First-principles data

Ga–N bond scission in Ga(OH)F(H2O)-NHGa(OH)2(H2O), a molecular model of GaN, via acidic hydrolysis with H3O⁺ in water, with 3 extra water molecules treated explicitly, 1 mol L⁻¹ etchant, via hydrolysis
functional: ωB97M-V/SMD//B3LYP-D4
remark: this method missed its lab check; the metal has fewer neighbors than in many solids, so may react far more easily than its film; the metal may hold too few waters; ωB97M-V's barriers on metals are below measured ones; forms with a further bridge, which can be much lower, were left out
gas-phase electronic part of the Gibbs energy barrier at 25 °C: 67.9 kJ/mol
continuum solvation part of the Gibbs energy barrier at 25 °C: 23.2 kJ/mol
zero-point part of the Gibbs energy barrier at 25 °C: -13.2 kJ/mol
thermal enthalpy part of the Gibbs energy barrier at 25 °C: 2.5 kJ/mol
entropic (-TΔS) part of the Gibbs energy barrier at 25 °C: -8.4 kJ/mol

Zn atom dissolved interstitially in amorphous SiOCN with 11% H content, ε_F = E_g/2, referenced to the VBM
functional: r2SCAN+rVV10 on r2SCAN geometries
remark: not checked against measurements; the glass is a bond-switching model; no lower charge was tried
most stable charge state: 0.00 e